Formula & Space group & System & Theory & Remark & Result \\
\hline
D024 TiPt3 & P63/mmc & - & vdW-DF3-opt1 & - & density of states within about 0.4 eV of the Fermi level 0.557 states/eV per atom \\
Pt6Pd2Cu & P-6m2 & - & optB88-vdW & - & density of states within about 0.4 eV of the Fermi level 1.304 states/eV per atom \\
Ti₆N₂O & P3̄1m, No. 162 & neutral Ti interstitial (Tiᵢ), 27-atom cell & DFT-PBEsol & - & density of states within about 0.4 eV of the Fermi level 0.697 states/eV per atom \\
RuO2 & Pa-3 & Nb substituting for Ru, 1 in 8 & DFT-HSE06 & - & density of states within about 0.4 eV of the Fermi level 0.298 states/eV per atom \\
Ni₂Au₃CuSn₆ & P3̄1m, No. 162 & - & DFT-PBEsol & - & density of states within about 0.4 eV of the Fermi level 0.397 states/eV per atom; shear modulus (Hill average) 40.48 GPa; Young's modulus (Hill average) 107.7 GPa; elastic constant C11 145.1 GPa; elastic constant C12 87.34 GPa; elastic constant C13 74.81 GPa \\
NbW₃S₃Se₅ & Pm, No. 6 & neutral vacant S site (VS) (site 2 of 3), 24-atom cell & GFN1-xTB (tight binding) & - & density of states within about 0.4 eV of the Fermi level 0.409 states/eV per atom \\
La₃RhIn₃Si₂ & P31m, No. 157 & neutral In antisite on the La site (InLa), 27-atom cell & DFT-PBEsol & doubtful: the average over energy may be far from the value at the Fermi level itself, and can even change the other way & density of states within about 0.4 eV of the Fermi level 0.456 states/eV per atom \\
Ti₃ZnAl₂ & P4/mmm, No. 123 & - & r²SCAN+rVV10 & - & density of states within about 0.4 eV of the Fermi level 0.839 states/eV per atom \\